First-principles data

formula; symmetry; case; functional; E_f (unrelaxed) [eV]; ΔM_net [μ_B]
ordered Hf0.875Ti0.125O2; P1; neutral vacant Ti site, Ti-rich conditions; r2SCAN; 17.02; 2